Computed values

Calculations on interstitial Pt in HfZrO4 (Cmmm) (in the growth that favours it most, with chemical potentials relative to the elements of 0 eV for Pt) with r2SCAN with HSE06 band edges (remark: a lower state may be missing; not checked against measurements) yield a formation energy with Fermi level at valence band top (charge -3) of 17.43 eV, a formation energy with Fermi level at valence band top (charge -4) of 22.14 eV and a formation energy with Fermi level in mid gap of 4.25 eV.
Calculations on Co(CO)$_4$* → Co(CO)$_3$* + CO* on Al/Co-terminated CoAl(110) with 17.6 Co/nm² preadsorbed (periodic surface cell of 0.91 square nanometres) with rev-vdW-DF2 (remark: this method missed its lab check on clean surfaces' barriers; an adsorbed state may be short-lived; it may split as it lands) yield an activation barrier from the adsorbed reactant of 0.36 eV.